Task: estimate the r2SCAN+rVV10 result for the etch step (*O)2Si(CH3)2 + HCl(g) → (*O)SiCl(CH3)2 + *OH (HCl breaking the Si-O back bond) on a-SiO2 with Si-CH3 species at an areal density of 4.1 nm⁻² (Si site with initial bond lengths Si-O 1.64, 1.65 Å and Si-C 1.84, 1.85 Å, breaking the 1.65 Å bond, 1.45 nm² cell) (remark: one patch of a glass that a learned potential made; one site of one small amorphous model; charges from the smooth valence density).
Answer: Bader charge on the reacting O in the TS -1.53 e, Bader charge on the reacting Si in the TS 2.88 e, Bader charge on the reacting Cl in the TS -0.74 e and Bader charge on the reacting H in the TS 0.68 e